We ran hybrid DFT (HSE06) on the (11-20) facet of InMnGaF6 (P312, No. 149) (thickness t = 8.1 Å) and found that its nearest-neighbor distance averaged over all atoms is 1.950 angstrom, its slab thickness d between the centres of the outermost atoms is 7.740 angstrom and its closest atom–atom distance is 1.787 angstrom.